{"compound": "HfO2", "space_group": "Pca2_1", "system": "defect pair of a tantalum dopant on a hafnium site and a hydrogen interstitial, energetically preferred configuration in each charge state", "method": "HSE", "remark": "the supercell may bias an open shell's anisotropy; not checked against measurements", "ε(0/-1) − E_VBM at ΔV/V = -1.5% (hydrostatic) [eV]": 4.898, "ε(0/-1) − E_VBM at ΔV/V = +1.5% (hydrostatic) [eV]": 4.756, "thermodynamic transition level ε(0/-1) relative to the valence band maximum under -2% biaxial strain in the (001) plane [eV]": 4.712, "thermodynamic transition level ε(0/-1) relative to the valence band maximum under +2% biaxial strain in the (001) plane [eV]": 4.859, "thermodynamic transition level ε(0/-1) relative to the valence band maximum, uniaxial stress along [100] giving -1% strain [eV]": 4.812, "thermodynamic transition level ε(0/-1) relative to the valence band maximum, uniaxial stress along [100] giving +1% strain [eV]": 4.839}